Simulation summary

The reaction O-H* + InMe3 → O-InMe2* + CH4 (first ligand exchange) on Si0.5Ge0.5(100) with OH-terminated Si and H-terminated Ge on every dimer, on alternate sides of the row (1.22 nm² supercell) was studied in r2SCAN+rVV10 (remark: one random arrangement of the alloy), where its transition-state interatomic distance of the H–C bond made in the reaction equals 1.47 Å, its transition-state interatomic distance of the In–O bond made in the reaction equals 2.24 Å, its R(O-H) in the transition-state geometry, bond broken equals 1.18 Å, its R(In-C) in the transition-state geometry, bond broken equals 2.44 Å and its lower limit of the transition-state imaginary frequency equals 1122 cm^-1.

The reaction O-H* + ZnEt2 → O-ZnEt* + C2H6 (first ligand exchange) on (OH + H)/AlN(10-10) at a coverage of one OH on each surface Al and one H on each surface N (cell area 0.93 nm²) was studied in r2SCAN+rVV10, where its TS bond length of the new H-C bond equals 1.44 Å, its TS bond length of the new Zn-O bond equals 2.19 Å, its saddle-point distance R(O···H) of the bond broken in the reaction equals 1.22 Å, its saddle-point distance R(Zn···C) of the bond broken in the reaction equals 2.19 Å and its lower limit of the transition-state imaginary vibrational frequency equals 1137 cm^-1.

The reaction H2(g) + CH3* → H* + CH4(g) (exchange with a surface group; the molecule's H atom bonds to the surface group's C atom, and the rest of the molecule stays on the surface) at a surface In atom on otherwise bare InSb(110) (Sb-H at a neighbouring site, 1.80 nm² periodic surface cell) was studied in r2SCAN+rVV10, where its transition-state interatomic distance of the H–C bond made in the reaction equals 1.48 Å, its transition-state interatomic distance of the H–H bond broken in the reaction equals 0.98 Å, its R(In-C) in the transition-state geometry, bond broken equals 2.41 Å and its lower limit of the transition-state imaginary frequency equals 1087 cm^-1.

Within r2SCAN+rVV10, the reaction H(g) + CH3* → CH4(g) (abstraction by a radical) at a surface C atom on diamond (110) (H-terminated apart from the reacting site) (C-H at a neighbouring site, 1.07 nm² periodic surface cell) is found to have a transition-state interatomic distance of the H–C bond made in the reaction of 1.59 Å, a transition-state interatomic distance of the C–C bond broken in the reaction of 1.95 Å and a lower limit of the transition-state imaginary frequency of 1175 cm^-1.

The reaction O-H* + O-GaMe2* → (O)2GaMe* + CH4 (later ligand exchange; following O-H* + GaMe3 → O-GaMe2* + CH4; the grafted Ga is bonded to one O and one OH of the surface) on hydroxylated m-HfO2(-111) slab carrying 2.3 terminal OH and 2.3 bridging OH groups per square nanometre (cell area 1.31 nm²) was studied in r2SCAN+rVV10, where its TS bond length of the new H-C bond equals 1.41 Å, its saddle-point distance R(O···H) of the bond broken in the reaction equals 1.28 Å, its saddle-point distance R(Ga···C) of the bond broken in the reaction equals 2.23 Å and its lower limit of the transition-state imaginary vibrational frequency equals 1412 cm^-1.

Within r2SCAN+rVV10, the reaction O-Co(C5H5)* + MeOH → O-Co(OMe)* + CpH (co-reactant's ligand exchange; following O-H* + CoCp2 → O-Co(C5H5)* + CpH; the grafted Co is bonded to one O and one OH of the surface) on α-cristobalite SiO2(101) with 4.9 single silanols per nm² (1.63 nm² cell) (remark: the reference surface isn't in its lowest form; the reference surface relaxed to a lower form) is found to have a transition-state interatomic distance of the H–C bond made in the reaction of 1.34 Å, a transition-state interatomic distance of the Co–O bond made in the reaction of 2.00 Å, a R(O-H) in the transition-state geometry, bond broken of 1.32 Å, a length of the shortest of 5 scissile Co–C bonds in the TS geometry of 2.19 Å, a length of the longest of 5 scissile Co–C bonds in the TS geometry of 3.19 Å and a lower limit of the transition-state imaginary frequency of 1088 cm^-1.